BiAs3 (No. 166), (0001) surface plane, 7.3 Å film
functional: DFT-LDA
remark: doubtful: it includes the strain energy of another functional's geometry
surface energy γ: 0.33 J/m2

TaMo3Se8 (No. 187)
functional: DFT-LDA
DOS within ~0.4 eV of E_F: 0.214 states/eV per atom

Ra2BiSb3O12 (No. 5)
functional: PET-MAD-S 1.6 (machine-learned potential)
shear modulus (VRH average): 41.88 GPa
Hill-averaged Young's modulus: 107.1 GPa
maximum phonon frequency at Γ (simulation cell): 639.7 cm⁻¹
excess enthalpy over a mechanical mixture of P-31m RaBi2O6 and P-31m RaSb2O6: -7.621 meV/atom
Voigt-Reuss-Hill Poisson ratio ν_VRH: 0.279
v_L (polycrystal): 4.510 km s⁻¹

LaAgO (No. 129), (100) surface plane, 12.0 Å film
functional: DFT (PBEsol)
surface energy γ: 0.70 J/m2

Ti12PtIn3 (No. 123), neutral Pt-on-In antisite defect (site 2 of 2), 32-atom cell
functional: r2SCAN+rVV10
DOS within ~0.4 eV of E_F: 1.284 states/eV per atom

PuP (Fm-3m)
functional: DFT-LDA
DOS within ~0.4 eV of E_F: 2.931 states/eV per atom
spin polarization near the Fermi level: 92.15 %
highest spin moment of any atom: 4.410 Bohr magnetons
observed: ordered moment = 0.77 μB (NaCl type, for Pu, neutron diffraction)

PdAu9Ag2 (No. 123), Zn substituting for Au (site 3 of 4), 1 in 36
functional: r2SCAN meta-GGA
DOS within ~0.4 eV of E_F: 0.274 states/eV per atom

CsHgBiF6 (P312), (11-20) surface, 6.2 Å film
functional: PET-MAD-S 1.6 (machine-learned potential)
surface energy γ: 0.18 J/m2

ordered Cs1.5K0.5AuP (No. 6)
functional: DFT (PBEsol)
theoretical largest energy gap near the Fermi level: 0.682 eV
theoretical HOMO-LUMO energy gap ΔE_HL: 0.682 eV

MnPt3Cu (No. 63), (010) surface plane, 9.2 Å film
functional: SevenNet-0 (machine-learned potential)
remark: not the ground state
surface energy γ: 1.17 J/m2

Nb2W3Si3C8 (No. 156)
functional: r2SCAN+SOC
ΔE_f: 0.20 eV per atom

ordered Cs0.5Rb0.5Ag3Te2 (No. 12)
functional: DFT (PBEsol)
mean atomic volume: 35.6 Å³ per atom

Hg7SeTe6 (No. 8), neutral vacancy on the Te sublattice (site 1 of 6), 42-atom cell
functional: r2SCAN meta-GGA
theoretical HOMO-LUMO energy gap ΔE_HL: 0.000 eV

Cd4Zn2Se3Te3 (No. 156), Hg substituting for Cd (site 4 of 4), 1 in 12
functional: DFT (PBEsol)
theoretical HOMO-LUMO energy gap ΔE_HL: 0.141 eV

Ba3NbFe2O9 (No. 164), neutral vacancy on the Fe sublattice, 30-atom cell, from the pure elements
functional: DFT (PBEsol)
defect formation enthalpy ΔH_f: 3.78 eV

MoRu2Ni2 (I4mm), (110) surface, 5.5 Å film
functional: HSE06 hybrid DFT
remark: doubtful: it includes the strain energy of another functional's geometry
surface energy γ: 2.64 J/m2